Calculated properties

At the DFT-HSE06 level, Fe4HfSi3 (P4/mmm) (-3% biaxial strain in the (001) plane, other dimensions held) shows a lowest optical phonon at the zone centre (negative if imaginary) of 194.7 cm⁻¹. At the PET-OMat-S (machine-learned potential) level, HfZn2Si (P4/mmm) shows a lowest optical phonon at the zone centre (negative if imaginary) of 100.2 cm⁻¹.